Calculations on potassium vanadium trifluoride (Pm3̄m) (fixed KMgF₃ cell) with r²SCAN yield a largest atomic spin magnetic moment of 2.683 Bohr magnetons.
Calculations on NiHfGe (F4̄3m) (fixed HfNiSn cell) with PBEsol yield a largest atomic spin magnetic moment of 0.000 Bohr magnetons.